DFT results

Formula & Space group & System & Functional & Ionization potential (IP) [eV] \\
\hline
hexagonal NaGeN(11-20) & P6$_3$mc, hexagonal & - & r2SCAN & 3.15 \\
CaPtF6 & R-3 & (01-12) surface & r2SCAN & 8.15 \\